Crystal & Space group & Functional & Result \\
\hline
TaNiTe2 & P21/c & r2SCAN+rVV10 & Fermi-level DOS including spin-orbit effects 0.44 per eV per atom \\
monoclinic Ga₂TeSeS & Cc, #9 & r2SCAN+rVV10 & average volume of gallium atoms by Bader partitioning 14.9 Å3; average volume of tellurium atoms by Bader partitioning 38.1 Å3; average volume of selenium atoms by Bader partitioning 30.3 Å3; average volume of sulfur atoms by Bader partitioning 28.1 Å3 \\
tetragonal Mg₂Ru₅GaP₂ & P4/mbm, #127 & DFT (r2SCAN) & reflectance (λ = 450 nm) 39 %; reflectance (λ = 550 nm) 46 %; reflectance (λ = 633 nm) 42 %; reflectance (λ = 650 nm) 40 % \\
tetragonal Y₄Ni₂Pd & I4̄2d, #122 & DFT (r2SCAN) & ε2^inter(0.5 eV) 86; ε2^inter(0.75 eV) 49; ε2^inter(1 eV) 33; ε2^inter(1.25 eV) 29; ε2^inter(1.5 eV) 27; ε2^inter(2 eV) 18 \\
CuPSe4 & C2/c & r2SCAN+rVV10 & bulk-to-shear modulus ratio 2.42; speed of sound (longitudinal) 2.52 km s⁻¹; transverse sound velocity 1.30 km s⁻¹; Debye-averaged speed of sound 1.46 km s⁻¹; Debye temperature (ΘD) 145 K; lower limit of lattice thermal conductivity 0.32 W/(m K) \\
rhombohedral V₆Fe₇ & R3̄m, #166 & DFT (r2SCAN) & V 3d projected DOS at the Fermi level (states/eV per V atom) 1.04; Fe 3d projected DOS at the Fermi level (states/eV per Fe atom) 0.53 \\
monoclinic CaYSc₂S₄ & P2/m, #10 & DFT (r2SCAN) & formation enthalpy -2.21 eV per atom \\
orthorhombic C₈H₆AgF₆N₄P & Fdd2, #43 & r2SCAN+rVV10 & formation enthalpy -0.76 eV per atom \\
tetragonal Zr₂Si₂TeSe & P4mm, #99 & hybrid DFT (HSE06) & calculated band-gap energy (incl. SOC) 0.00 eV \\
cubic La₁₂Co₆Sb & Im3̄, #204 & DFT (r2SCAN) & average La Bader charge 0.88 e; average Co Bader charge -1.36 e; average Sb Bader charge -1.81 e \\
La3Mg3Au2In & P-62m & DFT (r2SCAN) & Fermi-level DOS including spin-orbit effects 0.74 per eV per atom \\
tetragonal GaRhTaO₆ & P4₂nm, #102 & r2SCAN shifted to the HSE06 gap & calculated energy difference ΔE (absorption onset minus band gap) 0.18 eV; photon energy at which the direct absorption coefficient reaches 10 μm⁻¹ 1.79 eV; optical absorption coefficient for vertical transitions at a wavelength of 589 nm 15 per μm; ideal solar cell efficiency η (thickness L = 0.5 μm, direct absorption) 24.3 % \\